* monoclinic AcCuF₆ [C2/m], P = 10 GPa: HSE06 hybrid DFT longest distance from Ac to its first shell of neighbours 2.646 Å, change in volume -7.674 %